We ran r2SCANh on Ag7CuZn16Ga8S32 in I-42m and found that its total magnetic moment per atom is 0.00 μ_B/atom.